Calculated properties

Calculations on MoTiBa3O8 (R3m, No. 160) with r²SCAN (remark: signs depend on the cell's orientation) yield a second-harmonic coefficient (d31) of -1.92 pm/V, a second-harmonic coefficient (d33) of 0.70 pm/V and a second-harmonic coefficient (d22) of 0.00 pm/V.